Computed values

| crystal | space group | method | remark | formation energy referenced to the P-6m2 phases of LiO and NaO [meV atom⁻¹] |
|---|---|---|---|---|
| NaLi5O6 | R32 | OFR2 | doubtful: the cell and its end members may not have kept one structure | 55.61 |